amorphous Si3N4 with surface concentrations [F] = 4.3 nm⁻² and [NH] = 4.3 nm⁻², etch step (*N)SiF3 + ClF3(g) → *N(ClF2) + SiF4(g) (ClF3 breaking the last Si-N back bond; once the site has reacted with 2 HF), Si site with initial Si-F bond lengths of 1.57, 1.58 and 1.58 Å and Si-N of 1.67 Å, cleavage of the 1.67 Å bond, 1.16 nm² surface cell; r²SCAN+rVV10 (remark: its edge-sharing tetrahedra may be unusually reactive; one patch of a glass that a learned potential made; one site of one small amorphous model; the surface is metastable, as it has a lower form); E_HOMO of the reacted slab (E_vac = 0, any gas product removed): -6.42 eV; lowest unoccupied orbital energy ε_LUMO of the slab relative to E_vac (post-step, any volatile product removed): -3.73 eV; Δμ per cell along the outward normal (final minus initial surface, any gaseous product removed): -0.13 e Å
(111)-oriented germanium in which every top surface atom carries one H atom, etch step (*Ge)GeF3 + HF(g) + HF(g) → *GeH + GeF4(g) + HF(g) (HF breaking the last Ge-Ge back bond, with a second HF as the proton's relay; once the site has reacted with 2 HF), 1.25 nm² surface cell; r²SCAN+rVV10 (remark: its k-points omit Γ, so the gap may be too wide); HOMO level of the slab before the etch step (E_vac = 0): -5.45 eV; pre-reaction lowest unoccupied energy level of the slab with respect to vacuum: -3.98 eV